Crystal, Space group, Case, Method, Remark, Result
rhombohedral Li2PbF6, "R3, no. 146", "neutral F-site vacancy (site 1 of 2), 36-atom cell", RS-DDH, doubtful, calculated widest gap near the Fermi level 3.987 eV
orthorhombic Ba2MgBi2, "Cmc21, no. 36", -, hybrid DFT (HSE06), -, calculated widest gap near the Fermi level 0.947 eV; calculated gap between filled and empty levels 0.947 eV